Simulation summary

Within RPBE, a single cobalt adatom on Cu(111) whose surface layer is a quarter Mn (remark: not checked against measurements; the added element's arrangement is assumed) is found to have a lowest-barrier direction's hop activation energy of 0.057 eV.
Within r2SCAN+rVV10, an isolated Co adatom on Pt(111) under 1.5% biaxial compressive strain (remark: not checked against measurements) is found to have a lowest-barrier direction's hop activation energy of 0.182 eV.
a single Na atom adsorbed on monolayer 1T-ZrS2 was studied in PBEsol (remark: the same calculation in r2SCAN+rVV10 missed its lab check on barriers), where its lowest-barrier direction's hop activation energy equals 0.136 eV.
a single Ir adatom on monolayer MoS2 was studied in HSE06//r2SCAN+rVV10 (remark: the same calculation in r2SCAN+rVV10 missed its lab check on barriers), where its lowest-barrier direction's hop activation energy equals 1.041 eV.
Within RPBE, an isolated Mn adatom on Ru(0001) under 3% biaxial compressive strain (remark: not checked against measurements) is found to have a lowest-barrier direction's hop activation energy of 0.124 eV.
a Mn adatom on Rh(111) was studied in RPBE (remark: the same calculation in r2SCAN+rVV10 missed its lab check on barriers), where its lowest-barrier direction's hop activation energy equals 0.113 eV.
Within RPBE, a single Ir adatom on V(110) (remark: the same calculation in r2SCAN+rVV10 missed its lab check on barriers; the slab's magnetism may be an artefact) is found to have a lowest-barrier direction's hop activation energy of 0.475 eV.
a single Mg adatom on Al(100) was studied in PBEsol (remark: the same calculation in r2SCAN+rVV10 missed its lab check on barriers), where its lowest-barrier direction's hop activation energy equals 0.447 eV and its adatom–surface atom exchange barrier, Eex equals 0.350 eV.
Within HSE06//r2SCAN+rVV10, a single Ga adatom on Si(100)-(2×1), with one H on each dimer atom (remark: the same calculation in r2SCAN+rVV10 missed its lab check on barriers) is found to have a lowest-barrier direction's hop activation energy of 0.111 eV and a second-lowest directional hopping barrier for surface diffusion of 0.173 eV.
Within rev-vdW-DF2, a single Fe adatom on clean GaN(10-10) (remark: the same calculation in r2SCAN+rVV10 missed its lab check on barriers; the adatom is metastable, as it's lower once it enters or rearranges the surface) is found to have a lowest-barrier direction's hop activation energy of 0.288 eV and a second-lowest directional hopping barrier for surface diffusion of 1.312 eV.
a Zn adatom on Au(100) was studied in r2SCAN+rVV10 (remark: this method missed its lab check on barriers), where its lowest-barrier direction's hop activation energy equals 0.673 eV.
Within RPBE, a Hf adatom on Mo(100) (remark: the same calculation in r2SCAN+rVV10 missed its lab check on barriers; probably depends on the cell's size) is found to have a lowest-barrier direction's hop activation energy of 0.955 eV and an adatom–surface atom exchange barrier, Eex of 1.484 eV.